| Compound | Functional | Remark | Upper limit of log10 k∞ (k∞ in s⁻¹) at 200 °C | Upper limit of log10 k∞ (k∞ in s⁻¹) at 300 °C | Upper limit of log10 k∞ (k∞ in s⁻¹) at 400 °C |
|---|---|---|---|---|---|
| gas-phase reaction AuMe3(OH2) → AuMe3 + H2O | a collision-limit estimate on CCSD(T)//PBE0-D3(BJ) | not checked against measurements | 10.6 | 11.6 | 12.4 |